DFT results

## gas-phase reaction TiCl(OH)3 → Ti(OH)3 + Cl
a collision-limit estimate on ωB97M-V//PBE0-D3(BJ) results
remark: not checked against measurements
log10 of the upper limit to the high-pressure-limit rate constant (s⁻¹) at 200 °C: -26.8
log10 of the upper limit to the high-pressure-limit rate constant (s⁻¹) at 300 °C: -19.2
log10 of the upper limit to the high-pressure-limit rate constant (s⁻¹) at 400 °C: -13.8

## m-phase Hf0.25Zr0.75O2 (P21/c), uncompensated V_O site fraction 1.56%, cell and ions relaxed to zero stress, single Zr24Hf8O63 SQS cell
GGA-PBEsol results
remark: not checked against measurements
pseudocubic short-axis length: 5.118 Å
middle pseudocubic lattice parameter: 5.206 Å
largest pseudocubic lattice parameter: 5.279 Å

## diamond cubic Si [Fd-3m], interstitial Tc, charge -1, spin 1, about Td symmetry, nucleus: Si with 4 Si at 2.31 to 2.38 Å and 1 Tc at 2.46 Å, 2.46 Å from the atom with the most spin, mean of 4 alike
PBEsol on HSE06 geometries results
remark: sensitive to the k-mesh; the isotropic part lacks core polarization
isotropic part of the ²⁹Si hyperfine tensor: -4.81 MHz
anisotropic HF interaction constant b for ²⁹Si (defined by A∥ = a + 2b): 3.62 MHz

## 4H-SiC (P63mc) with Ge on 2.78% of the Si sites (1.3×10²¹ cm⁻³), periodic array of neutral dopants, site beside 4 C (hexagonal), at the undoped r2SCAN lattice, site symmetry 3m, no spin-orbit coupling
LAK on r2SCAN geometries results
remark: not checked against measurements; another form is close in energy, and other methods may prefer it
conduction band velocity normalized to the undoped band's at the level one electron per dopant would reach (corrected for the dopant array's band folding): 1
Bloch spectral weight of the unfolded CB where EF would lie if each dopant donated one electron: 98 %
Ge contribution to the conduction band at the energy reached by filling it with one electron per dopant: 1.5 %
fraction of the conduction band on the replaced host atom prior to doping, at the filling level for one electron per dopant: 1.9 %

## Cl substituting for Al at the Σ3 (111)[1-10] symmetric tilt grain boundary in CsCl-type IrAl, one solute atom per 0.62 nm²
GGA-PBEsol results
remark: not checked against measurements; the fracture surfaces are metastable
change in ideal work of separation per segregant atom, Rice-Wang thermodynamic model, segregant at its most favourable site on either fracture surface (negative if embrittling): -3.30 eV

## TaN [P-6m2], dissolved Cu, rich limits set by the pure elements or spontaneous vacancies, ignoring other compounds
RPBE on r2SCAN geometries results
remark: not checked against measurements; this route is in doubt
equilibrium activation energy for diffusion by the interstitial mechanism, relative to its most stable site (Ta-rich limit): 7.39 eV
equilibrium activation energy for diffusion by the interstitial mechanism, relative to its most stable site (N-rich limit): 9.28 eV

## the transition state of the gas-phase ligand exchange Ru(C2H5)Cp(CO)2 + Al(CH3)2Cl → RuCpCl(CO)2 + Al(C2H5)(CH3)2, singlet path
ωB97X-D3(BJ) results
d(Al–C) of the forming bond: 2.04 Å
Mayer bond order of the forming Al-C bond: 0.79

## Al(CH3)2* + CuI* → Al(CH3)2I* + Cu* step on the (001) surface of θ-CuAl2 with Al termination
rev-vdW-DF2 results
remark: this method puts whole depositions too far uphill; the surface itself rearranges
ΔE_rxn (species adsorbed separately): 0.00 eV

## gas-phase S atom loss from OsS⁺ to form Os⁺
ωB97M-V//ωB97X-D3(BJ) results
remark: not checked against measurements; includes a large, rough spin-orbit shift; a ground state's spin is unsure
ΔE of dissociation at 0 K: 3.91 eV

## Ru(0001), with a full layer of H in fcc hollows, C atom (in C8H25MoN4; bonded to 3 H and N; one of 8 alike) of reacted Mo(NMe2)4 (turned into C8H25MoN4 (with H from the slab, on Ru)), coverage 0.99 per nm²
r2SCAN on r2SCAN+rVV10 geometries results
remark: other products may be lower
ground-state partial charge on C from Bader analysis: 0.31 e
Bader charge on C in the core-hole state, including the charge of the hole: -0.77 e
change in adsorbate Bader electron population from the ground state to the core-hole state (overestimates electron transfer): 0.65
initial-state C 1s CLS range over like atoms (max − min): 1.00 eV

## dissociation of an isolated OAc molecule into CH3CO and O⁻ upon capture of a free electron, parent molecule: the neutral radical of the acetato ligand
CCSD(T)//ωB97X-D3(BJ) results
remark: not checked against measurements
thermodynamic threshold (T = 0 K): 2.91 eV

## Ir [Fm-3m], C-O pair (interstitial C and O off-centre on a vacant Ir site), 108-site supercell, 2.68 Å apart, sharing no host neighbours, C beside 5 Ir, O beside 3 Ir
r²SCAN results
remark: not checked against measurements; may include binding to the vacancy beside O; the interaction reaches far, so further shells and periodic images may matter
pair binding energy (positive when binding is favorable): 1.140 eV

## polar orthorhombic (Pca21) HfO2 with Sr on 3.12% of the cation sites and compensating vacancies on 1.56% of the O sites, epitaxial constraint: polar phase (111), biaxial strain +1%, orientation of lowest energy for this phase, 1 SQS, Hf31SrO63
HSE06 on r2SCAN+rVV10 geometries results
remark: not checked against measurements
energy of the highest filled state with respect to the polar Pca2_1 film's, with the anions as the alignment reference: 0.00 eV
anion-aligned conduction band edge, with the polar Pca21 film's conduction band edge as zero: 0.00 eV

## pseudomorphic Ag on Ir(100), 2 monolayers
r2SCAN+rVV10 results
work function, φ: 4.32 eV
d_min between first-ML atoms and substrate Ir: 2.89 Å
net atomic charge from Bader analysis, per first-layer atom: 0.10 e
top-layer spin magnetic moment per atom (Hirshfeld, absolute value): 0.00 Bohr magnetons
surface-layer d-band centre with respect to the Fermi level: -4.53 eV

## gas-phase DEA pathway from Te(NH2)2 to the fragment anion NH2⁻ and its neutral counterpart Te(NH2)
PBE0-D3(BJ)//ωB97X-D3(BJ) results
remark: not checked against measurements
thermodynamic threshold (T = 0 K): 1.70 eV

## interstitial H near the interface of Si4O5N2 on Si(001), 0.5 Å into the amorphous Si4O5N2 from interface 1, bonded to 1 Si at charge +1, bonded to 1 Si at charge -1
HISS results
remark: one site in one model; includes a wider rearrangement of the stack; a lower state of another sort isn't counted; the H stays a proton, with its electrons on the stack's own atoms; not converged with the cell's size; the same calculation in HSE06 missed its lab check
disproportionation energy U_eff for 2 D^q → D^(q+1) + D^(q−1), q = 0: -1.26 eV